DFT results

The etch step *GaCl2 + HF(g) → *GaCl2-F + H (on 1 N) (HF splitting its H-F bond) on GaN(0001), with three Cl for every four top Ga atoms (1.05 nm² cell) was studied in RPBE//r2SCAN+rVV10 (remark: not checked against measurements; the polar slab has an unscreened field), where its reactant adsorption energy before reaction (negative means binding) equals 0.24 eV. Within r2SCAN, a Bi_Zn center in B4 zinc oxide (charge +3, atom: Bi with 5 O at 2.06 to 2.25 Å, part of the defect) is found to have a Bi Bader charge q (ground state) of 2.32 e.